| formula | symmetry | case | functional | result | measured |
|---|---|---|---|---|---|
| RbHgF₄ | I4₁/a | - | DFT-r2SCAN | crystallographic density Dx 5.87 g/cm3; cohesive energy 2.70 eV/atom | - |
| CaC₂ | C2/m | - | DFT-r2SCAN | crystallographic density Dx 2.19 g/cm3; decomposition energy (negative if stable) 103 meV/atom; cohesive energy 5.90 eV/atom | CaC2 (C11 tetragonal, I4/mmm): density 2.22 g/cm³ |
| KNp2Se6 | Immm | - | DFT-r2SCAN | crystallographic density Dx 6.35 g/cm3; decomposition energy (negative if stable) -37 meV/atom; cohesive energy 4.19 eV/atom; DOS(EF) 0.39 per eV per atom | - |
| K₃W₂Cl₉ | P6₃/m | - | DFT-r2SCAN | crystallographic density Dx 3.65 g/cm3; cohesive energy 3.71 eV/atom | - |
| CrNi₆Si | P4/mmm | spin polarization neglected | DFT-r2SCAN | crystallographic density Dx 8.55 g/cm3; cohesive energy 4.62 eV/atom; DOS(EF) 0.99 per eV per atom | - |
| TcSBr | I-4m2 | - | r2SCAN+rVV10 | crystallographic density Dx 5.65 g/cm3; decomposition energy (negative if stable) 135 meV/atom; cohesive energy 4.28 eV/atom | - |
| K₃OF | R3̄ | - | DFT-r2SCAN | crystallographic density Dx 2.20 g/cm3; cohesive energy 3.07 eV/atom | - |
| CaHgF₄ | I4₁/amd | - | r2SCAN+rVV10 | crystallographic density Dx 6.41 g/cm3; decomposition energy (negative if stable) 2 meV/atom; cohesive energy 4.05 eV/atom | - |
| perovskite LaTiO₂N | Imma | - | DFT-r2SCAN | crystallographic density Dx 6.33 g/cm3; decomposition energy (negative if stable) 51 meV/atom; cohesive energy 6.75 eV/atom | - |
| NbI₂Cl | P1̄ | - | r2SCAN+D4 | crystallographic density Dx 5.17 g/cm3 | - |
| Tl₂PtI₄ | P4/mmm | - | DFT-r2SCAN | crystallographic density Dx 6.35 g/cm3; decomposition energy (negative if stable) 15 meV/atom; cohesive energy 2.63 eV/atom | - |
| ferroelectric Sn₂P₂S₆ | - | - | DFT (LDA) | crystallographic density Dx 3.53 g/cm3 | density 3.54 g/cm³ (298 K) |